{"compound": "NbIr3", "space_group": "Pm-3m", "method": "optB88-vdW", "bulk modulus [GPa]": 314}
{"compound": "TiSiC2", "space_group": "R3m, #160", "method": "EV93", "calculated smallest direct gap [eV]": 1.224}
{"compound": "WCo2", "space_group": "C2/m", "system": "at 6 GPa", "method": "rMS-RPBEl", "density of states within about 0.2 eV of the Fermi level [states/eV per atom]": 1.006}
{"compound": "MnGeO4", "space_group": "C2/m, #12", "method": "r²SCAN+rVV10", "hole mass (harmonic mean over directions) [m_e]": 2.247, "shear modulus (Hill average) [GPa]": 52.44, "Young's modulus (Hill average) [GPa]": 129.7, "largest spin moment on one atom [μB]": 2.703, "Poisson's ratio (Hill average)": 0.237}